Simulation summary

According to DFT-r2SCAN, the (010) surface plane of C₄FeHo₂ (Ibam, No. 72) (Ho-terminated, with C beneath) has a Δz of surface Ho (positive away from the slab center) of -0.12 Å.

According to DFT-r2SCAN, the (100) surface of TiV2C (Cmcm) (ending in TiV2C over TiV2C) has a Δz of surface Ti (positive away from the slab center) of -0.14 Å, a Δz of surface C (positive away from the slab center) of -0.15 Å and a Δz of surface V (positive away from the slab center) of 0.02 Å.

At the DFT-r2SCAN level, the (100) surface of LiH2PO3 (Pna21) (ending in O over Li) shows a Δz of surface O (positive away from the slab center) of -0.04 Å.

At the r²SCAN+rVV10 level, the (001) surface plane of C₉H₁₀AgNO₃ (P2₁, No. 4) (H-terminated, with H and C beneath) shows a Δz of surface H (positive away from the slab center) of 0.15 Å.

According to DFT-r2SCAN, the (001) surface plane of B₁₆Co₅ (Pmma, No. 51) (terminated by B (out of 3 B), with B, 2 Co, half a layer of B, 2 B, 4 B, 2 B (out of 3 B) and 2 B beneath) has a Δz of surface B (positive away from the slab center) of -0.41 Å.

According to DFT-r2SCAN, the (001) surface plane of O₁₂Y₄Zr₃ (P-1, No. 2) (terminated by 2 O, with Zr beneath) has a Δz of surface O (positive away from the slab center) of -0.04 Å.

At the DFT-r2SCAN level, the (010) surface of HfTi2Mn (Immm) (ending in HfTi2Mn over HfTi2Mn) shows a Δz of surface Hf (positive away from the slab center) of -0.12 Å, a Δz of surface Mn (positive away from the slab center) of -0.33 Å and a Δz of surface Ti (positive away from the slab center) of 0.03 Å.

According to DFT-r2SCAN, the (11-1) surface plane of alpha-B₃GdO₆ (terminated by B (out of BO), with half a layer of O, B, O (out of BO) and O beneath) has a Δz of surface B (positive away from the slab center) of -0.57 Å.

At the DFT-r2SCAN level, the (101) surface plane of S₃SnSr (Pnma, No. 62) (S-terminated, with Sr beneath) shows a Δz of surface S (positive away from the slab center) of 0.00 Å.

At the DFT-r2SCAN level, the (01-12) surface plane of BBe₂F₂O₃Tl (R32, No. 155) (F-terminated, with Be beneath) shows a Δz of surface F (positive away from the slab center) of -0.32 Å.

According to DFT-r2SCAN, the (001) surface of BaFe2P2 (I4/mmm) (ending in half a plane of Ba over P) has a Δz of surface Ba (positive away from the slab center) of -0.37 Å.

According to r²SCAN+rVV10, the (100) surface of ThBi (Pm-3m) (ending in half a plane of Th over Bi) has a Δz of surface Th (positive away from the slab center) of -0.66 Å.

At the DFT-r2SCAN level, the (100) surface plane of Au₃CaGa (Pa-3, No. 205) (Au-terminated, with CaGa beneath) shows a Δz of surface Au (positive away from the slab center) of -0.20 Å.

According to DFT-r2SCAN, the (101) surface plane of AsLaS (Pnma, No. 62) (terminated by S (out of LaS), with La (out of LaS) and 2 As beneath) has a Δz of surface S (positive away from the slab center) of -0.11 Å.

At the DFT-r2SCAN level, the (011) surface plane of Nd₃O₇Ta (C222₁, No. 20) (O-terminated, with O, O and 2 O beneath) shows a Δz of surface O (positive away from the slab center) of -0.07 Å.

According to DFT-r2SCAN, the (010) surface plane of CGeV₃ (Cmcm, No. 63) (Ge-terminated, with 2 V beneath) has a Δz of surface Ge (positive away from the slab center) of -0.02 Å.